Computed values

near-interface Si dangling bond backed by three Si, Si2N2O on Si(001), 1.0 Å into the Si from interface 2, total charge 0, reaction: Si• + HF → Si-F + H
functional: LC-ωPBE
remark: one path at one site in one model; a route with other bond changes is lower; the released atom ends up bonded, not free; an end point may not be fully relaxed; not checked against measurements
forward barrier: 1.19 eV
reverse barrier: 1.77 eV

As DB (neighbors: 2 Ga, 1 Al) near the Al2O3/GaAs(001) interface (As-terminated GaAs), 1.0 Å into the GaAs from interface 2, the lower As-terminated (001) face of GaAs against Al2O3, total charge 0, reaction: among the atoms of As• + HF, a step that breaks As-H and Al-F and forms As-H and Al-F
functional: hybrid DFT (HSE06)
remark: one path at one site in one model; a more direct path may be much lower; the dangling bond's spin starts on another atom; an end point may not be fully relaxed; more than one step, with one saddle converged; not checked against measurements
energy of the transition state relative to the neutral passivated site alone and a free H atom: -1.01 eV

amorphous HfO2 with 6.7 OH groups/nm², surface O atom (bonded to H and Hf; accepting an H bond from O, donating an H bond to O; 1.5 Å below the surface's top heavy atom; one of 2 alike)
functional: r2SCAN+rVV10
remark: one small patch, and a learned potential made the glass
bond length O-H: 0.97 Å
bond length O-Hf: 2.00 Å
hydrogen-bond length from H to its acceptor (accepted from O): 2.18 Å
hydrogen-bond length from H to its acceptor (donated to O): 2.19 Å

one H substituting for O in amorphous In-Ga-Zn oxide (In:Ga:Zn = 1:3:2), charge 0, with H bonded to In at 1.73 Å, In at 2.03 Å, Ga at 2.16 Å, and 2.41 Å from the nearest O
functional: DFT (r2SCAN)
remark: a learned potential made the glass
Bader charge of H: -0.45 e

gas-phase reaction Ga(OH) → Ga + OH
functional: a collision-limit estimate on ωB97M-V//PBE0-D3(BJ)
remark: not checked against measurements
log10 of an upper bound on the high-pressure rate constant in s⁻¹ (200 °C): -34.5
log10 of an upper bound on the high-pressure rate constant in s⁻¹ (300 °C): -25.7
log10 of an upper bound on the high-pressure rate constant in s⁻¹ (400 °C): -19.6

isolated Fe⁰–Pd⁰ atom pair, lowest electronic state found
functional: scalar-relativistic r2SCAN
energy of the next electron configuration found above the lowest (0.35 Å apart): 0.12 eV
energy of the next electron configuration found above the lowest (0.4 Å apart): 0.58 eV
energy of the next electron configuration found above the lowest (0.45 Å apart): 0.56 eV
energy of the next electron configuration found above the lowest (0.5 Å apart): 0.37 eV
energy of the next electron configuration found above the lowest (0.6 Å apart): 0.69 eV
energy of the next electron configuration found above the lowest (0.7 Å apart): 0.75 eV

SiC on Rh(211)
functional: rev-vdW-DF2
shortest bond from adsorbate C to surface Rh: 1.94 Å
shortest bond from adsorbate Si to surface Rh: 2.41 Å
C-Si bond length within the adsorbate: 1.96 Å

gas-phase reaction NH2OH⁻ (weakly bound complex) → NH2⁻ + OH, parent molecule: hydroxylamine
functional: ωB97M-V//ωB97X-D3(BJ)
remark: not checked against measurements; the ion is at best metastable
dissociation energy at 0 K: 1.85 eV

the Σ67 (337)[1-10] symmetric tilt grain boundary in rock-salt TiN
functional: DFT (PBEsol)
remark: not checked against measurements
grain boundary energy: 2.803 J/m²

a 3-atom Sb cluster on Si(111), with one H on each top Si atom, unreacted with the surface
functional: DFT (PBEsol)
remark: the same calculation in r2SCAN+rVV10 missed its lab check; rests on an intact structure that is metastable against reacting with the surface
energy of the heaped or upright form less the flat-lying form: 0.05 eV

gas-phase dissociative ionization e⁻ + SnH2(OMe)2 → SnH(OMe)2 + H⁺ + 2 e⁻
functional: CCSD(T)//ωB97X-D3(BJ)
remark: not checked against measurements
thermochemical threshold energy at 0 K: 16.73 eV

self-standing CeO2(110) film of 12 cationic layers derived from the bulk Fm-3m fluorite structure, bare
functional: one-shot HSE06 on r2SCAN+rVV10 orbitals and geometries
remark: not checked against measurements; one-shot gaps come out too wide in this compound; the k-mesh can miss a band edge
electron affinity (from the bulk band edge, mean of both faces): 1.60 eV